{"compound": "the aqueous cleavage of the W-O bond of WO2(OH)-OWO2OH (a cluster model of WO3) by H2PO4⁻", "system": "3 further explicit waters, etchant at 1 mol/L, a path on which the metal first binds the new group", "method": "LC-ωPBE-D3(BJ)/SMD//B3LYP-D4", "remark": "this method missed its lab check; includes the metal's uptake of water; the metal may hold too few waters; forms with a further bridge, which can be much lower, were left out", "reactant-complex free energy at 25 °C, referenced to the free reactants [kJ/mol]": -36.1, "ΔG(INT) relative to isolated reactants (bond unbroken, new metal-bound group other than H₂O, T = 25 °C) [kJ/mol]": -78.9, "ΔG(isolated reactants → transition state 2) for cleavage of the W–O bond at 25 °C [kJ/mol]": -35.0, "ΔGPC relative to isolated reactants (T = 25 °C) [kJ/mol]": -43.5}
{"compound": "amorphous In-Ga-Zn-O (In:Ga:Zn = 3:1:2)", "system": "O atom (bonded to 4 In at 2.14 to 2.22 Å), defect-free, melt-quenched sample 7", "method": "LAK on r²SCAN geometries", "remark": "such values missed their lab check; a learned potential made the glass", "¹⁷O quadrupolar coupling constant C_Q [MHz]": -1.86}
{"compound": "amorphous In-Ga-Zn-O (In:Ga:Zn = 1:3:2)", "system": "Ga atom (neighbours O at 1.84, 1.86 and 1.91 Å; H at 1.60 Å; nearest metal Ga at 2.84 Å; 1.6 Å from the defect) at an O vacancy holding one H (charge +1; as H on metal; the missing O was bonded to 1 In and 3 Ga; nearest metals Ga at 1.6 Å, Ga at 2.3 Å, In at 2.4 Å, Ga at 2.5 Å and Ga at 3.1 Å)", "method": "LAK on r²SCAN geometries", "remark": "such values missed their lab check; a learned potential made the glass", "C_Q (e²qQ/h) of ⁷¹Ga [MHz]": 17.9, "ηQ": 0.58}
{"compound": "reaction Ru(PhEt)(chd)* → Ru(cyclo[CH2CHCHCHCHCH])(PhEt)* + H* on Ru(0001) precovered with 1.3 PhEt per nm²", "system": "1.59 nm² cell, PhEt: ethylbenzene, chd: 1,3-cyclohexadiene", "method": "harmonic transition-state theory on rev-vdW-DF2", "remark": "this method missed its lab check on clean surfaces' barriers; any barrier to entering the layer is left out; may be too fast, as any rise to the separated fragments isn't counted", "base-10 logarithm of the reaction probability per incident gas molecule at 300 °C, if not blocked by the layer": -0.1}
{"compound": "gaseous Mo(NtBu)H2⁺", "system": "doublet, cation of: (tert-butylimido)dihydridomolybdenum", "method": "ωB97X-D3(BJ)", "Mo-N internuclear distance [Å]": 1.644, "centre-to-ligand Mo–H distance [Å]": 1.662, "∠H–Mo–H [°]": 95, "bond angle ∠(H–Mo–N) [°]": 92}
{"compound": "OH-terminated m-HfO2(-111) (terminal OH: 2.3 nm⁻², bridging OH: 2.3 nm⁻²)", "system": "surface O atom (bonded to 3 Hf, and to Hf of the adsorbate; 1.3 Å below the adsorbate-free surface's top heavy atom) beside the adsorbed product of the step O-Hf(NEt2)3* + H2O → O-Hf(NEt2)2(OH)* + HNEt2 (earlier: Hf(NEt2)4 binds at O-H and loses NEt2 as HNEt2), θ = 0.76 nm⁻²", "method": "r²SCAN+rVV10", "remark": "the product may have lower forms", "minimum O–Hf bond length [Å]": 2.20, "longest O–Hf bond length [Å]": 2.23, "d(O–Hf_ads) [Å]": 2.20}
{"compound": "gas-phase ion-pair formation e⁻ + Me2S2 → SMe⁺ + SMe⁻ + e⁻", "system": "parent molecule: dimethyl disulfide", "method": "CCSD(T)//ωB97X-D3(BJ)", "remark": "not checked against measurements", "minimum energy thermochemically required for the reaction at 0 K [eV]": 10.11}
{"compound": "single Mg adatom on a free-standing pristine 1T-TiS2 monolayer", "method": "HSE06+rVV10 on r²SCAN+rVV10 geometries", "remark": "the same calculation in r2SCAN+rVV10 missed its lab check", "binding energy at the most stable site, relative to the free atom (positive = bound) [eV]": 2.34, "ETS − E_free atom for penetration through the sheet [eV]": 0.46}
{"compound": "tetragonal Ru2Al3", "space_group": "I4/mmm", "system": "nickel atom occupying an aluminum lattice site, Al site with multiplicity 2 and Wyckoff letter a", "method": "r²SCAN + defect scattering theory", "remark": "not checked against measurements", "Δρ0,avg/c in the dilute limit [μΩ cm per at.%]": 51.1, "specific residual resistivity along the a axis (dilute limit) [μΩ cm per at.%]": 40.8, "out-of-plane (c-axis) residual resistivity per at.%, dilute limit [μΩ cm per at.%]": 71.6}
{"compound": "amorphous In-Ga-Zn-O (In:Ga:Zn = 4:2:3)", "system": "O atom (bonded to 1 In, 1 Ga and 1 Zn; 3.61 Å from the defect) at an O vacancy (charge 0; the missing O was bonded to 2 In and 1 Ga; nearest metals Ga at 1.6 Å, In at 1.8 Å, In at 1.9 Å, In at 3.1 Å and Ga at 3.3 Å)", "method": "r2SCAN meta-GGA", "remark": "not checked against measurements; a learned potential made the glass; with the core hole its sign may differ", "initial-state O 1s core-level shift (CLS) from the mean O binding energy in the defect-free film [eV]": -0.39, "initial-state O 1s core-level binding energy shift relative to the same atom in the defect-free structure [eV]": -0.09}
{"compound": "antipolar orthorhombic (Pbca) ZrO2 with Sc on 6.25% of the cation sites and compensating vacancies on 1.56% of the O sites", "system": "clamped to the polar phase's (111) plane at 0% biaxial strain, in its own lowest orientation, one quasi-random Zr30Sc2O63 cell", "method": "DFT (PBEsol)", "remark": "not checked against measurements", "calculated Eg (counting any defect levels) [eV]": 3.47}
{"compound": "gas-phase reaction SnMe2(NMe2)2 → SnMe(NMe2)2 + Me", "method": "PBE0-D3(BJ)", "R(Sn-C_LG) in the reactant, LG = leaving group [Å]": 2.133, "cumulative Wiberg-Mayer bond order of the leaving ligand to the remaining fragment": 0.88, "relaxed bond stiffness (inverse compliance) of the bond being cleaved [N/m]": 221, "total Bader charge of the departing ligand in the reactant complex [e]": -0.37, "non-ZPE-corrected dissociation energy to fragments in their unrelaxed geometries [kJ/mol]": 338}
{"compound": "melt-quenched amorphous InGaZnO4 (quench rate 3 K/ps)", "system": "O atom (of a hydroxyl; neighbours Ga at 1.93 Å (which has 4 O), In at 2.25 Å (5 O), Zn at 2.27 Å (4 O); H at 1.018 Å; 1.02 Å from the defect) at interstitial H (charge -1; as a hydroxyl; nearest metals Zn at 2.4 Å, Ga at 2.5 Å, In at 2.6 Å, In at 2.7 Å and Zn at 3.0 Å)", "method": "LAK on r²SCAN geometries", "remark": "such values missed their lab check; a learned potential made the glass; it may ionize in a larger cell; metals trap two of the electrons, and in HSE06 such forms are almost never as stable as charge +1; includes a lasting rearrangement of the glass", "¹⁷O quadrupolar coupling constant C_Q [MHz]": -4.60, "ηQ": 0.39}
{"compound": "gas-phase reaction AlMe2(NHiPr) → AlHMe2 + HN=CMe2", "method": "ωB97M-V//PBE0-D3(BJ)", "remark": "not checked against measurements; the saddle lies below the separated products", "single-step enthalpy barrier at 298 K [kJ/mol]": 134.7, "Gibbs free energy of activation at 298 K and 1 bar (one step) [kJ/mol]": 139, "Gibbs free energy of activation at 500 K and 1 bar (one step) [kJ/mol]": 140, "Gibbs free energy of activation at 700 K and 1 bar (one step) [kJ/mol]": 141}
{"compound": "cubic Ta", "space_group": "Im-3m", "system": "vacancy-mediated cobalt diffusion, Ta-site substitutional–vacancy pair, vacancy also on the Ta site", "method": "r2SCAN meta-GGA", "remark": "this method missed its lab check on differences between solutes", "activation energy of diffusion with equilibrium vacancies [eV]": 4.38, "Ea for diffusion at constant cv [eV]": 1.21}
{"compound": "one Kr atom on free-standing monolayer h-BN with a ten-atom hole (two fused rings) whose 8 rim atoms each carry one H", "system": "the relaxed defect's two sides differ, and one is called the upper, in its physisorption well on the upper side", "method": "HSE06-D3(BJ) on r²SCAN+rVV10 geometries", "calculated E_LUMO − E_HOMO at Γ (94 sheet atoms per periodic cell) [eV]": 5.63}